Formula & Theory & Al-Br distance in the transition state (breaking bond) [Å] & Magnitude of the transition state's imaginary frequency (rigid slab) [cm-1] & Net Bader charge on the adsorbate in the transition state [e] & Zero-point correction to the forward barrier [eV] \\
\hline
AlH$_3$Br* → AlH$_3$* + Br* step on Al-terminated D0₂₃-ZrAl$_3$(110) & rev-vdW-DF2 & 3.17 & 45 & -1.87 & -0.03 \\